Simulation summary

Compound; Case; Method; Remark; Thermodynamic transition level ε(0/-1) relative to the valence band maximum of amorphous InGaZnO₄ [eV]
indium substituting for silicon near the interface of amorphous SiO₂ on amorphous InGaZnO₄; a-SiO₂ side, 5.5 Å from interface 1, site with 4 O nearest neighbors; HISS; "one site in one model; the same calculation in HSE06 missed its lab check"; 1.33